Simulation summary

gaseous Ti(tBu)(NMe2)3 / PBE0-D3(BJ) / R(Ti-C), central atom-ligand 2.153 angstrom / R(Ti-N), central atom-ligand 1.890 angstrom / q(Ti) of the central atom, IAO 1.31 e / Bader charge of the central Ti atom 2.05 e